Al2SnO5 (Cmcm, orthorhombic) was studied in AM05, where its mean electron mass equals 0.39 electron masses.
PbNiCo2O4 (P2/m, monoclinic) was studied in GGA-PBEsol, where its volume equals 11 Å³ per atom.